compound & symmetry & functional & volume [Å³ per atom] \\
\hline
LiPdRuF6 & P312 & r2SCAN+rVV10 & 12 \\